Calculations on Cl randomly substituted for Al in tetragonal Al3Ru2 (No. 139) (6.0 per 100 lattice sites, or 10% of the Al sites) with PBEsol yield a typical Cl–Cl NN distance of 3.19 Å, a typical distance d(Cl–Ru) to the closest Ru atom of 2.32 Å, a typical distance d(Cl–Al) to the closest Al atom of 2.68 Å, a typical Ru–Ru NN distance of 3.02 Å, a typical distance d(Ru–Al) to the closest Al atom of 2.50 Å and a typical Al–Al NN distance of 2.69 Å.